Computed values

Crystal; Space group; Method; ρ × λ (worst axis) [×10⁻¹⁶ Ω m²]
FeRh6Al; C2/m; DFT-r2SCAN; 21.4
NiNb2Te5; Cmcm; r2SCAN+rVV10; 659